Simulation summary

* MnB4 [Pnnm], alternating spin-up and spin-down (001) planes: PBE a-axis lattice constant 4.609 Å, cell parameter along the b axis 5.362 Å, c-axis lattice parameter 2.942 Å, ρ 4.484 g/cm^3, mean nearest-neighbor separation 1.775 Å; vs experimental value: MnB4 (C2/m): density = 4.45 g/cm³ (X-ray density)
* Y3Ga2Al3N8 [Pm], on the lattice of In3Ga2Al3N8: r2SCAN (remark: doubtful) direction-averaged hole mass mh (harmonic mean) 2.955 m0
* CuGaOS [P3m1]: PBEsol ρ 5.072 g/cm^3, mean nearest-neighbor separation 2.101 Å, a-axis lattice constant 3.462 Å, c-axis lattice parameter 5.719 Å, mean bond length between the Cu site and its 4 nearest neighbours 2.154 Å
* ZrSeTe, atomically thin sheet, biaxial strain ε∥ = -1.5%: r2SCAN calculated bandgap energy 0.00 eV